Computed values

Al at the Σ5 (310)[001] symmetric tilt grain boundary in bcc Mo (solute in place of Mo, solute density per area 6.37 nm⁻²) was studied in r²SCAN (remark: the solute changed the boundary's structure), where its minimum Al-Mo internuclear distance equals 2.58 Å, its d$_{min}$(Al-Al) equals 3.15 Å, its Bader charge of the Al solute equals 1.15 e and its segregation-induced normal expansion of the grain boundary, relative to the undecorated boundary equals -0.17 Å.